Calculated properties

BN (F-43m), Ge migration by the interstitial mechanism, path: the lowest for long-range travel, charge 0
functional: PBEsol
remark: not checked against measurements
lowest principal value of the elastic dipole difference, saddle point minus orientation-averaged ground state (positive = expansive): -14.0 eV
intermediate principal component of the activation elastic dipole, saddle point minus orientation-averaged ground state (positive if it expands the crystal): -1.8 eV
ΔP$_{max}$, largest principal elastic dipole of the transition state after subtracting the orientation-averaged ground-state dipole (positive for dilatation of the crystal): 12.3 eV